| compound | case | method | remark | electric quadrupole interaction constant C_Q(⁶⁷Zn) [MHz] |
|---|---|---|---|---|
| amorphous InGaZnO<sub>4</sub> generated with a cooling rate of 3 K/ps | Zn atom (bonded to 4 O; 3.78 Å from the defect) at interstitial H (charge -1; as H on metal; nearest metals Zn at 1.7 Å, In at 2.0 Å, Ga at 2.4 Å, Zn at 3.0 Å and Ga at 3.1 Å) | LAK on r2SCAN geometries | such values missed their lab check; a learned potential made the glass; usually not the lowest form at this charge | 46.4 |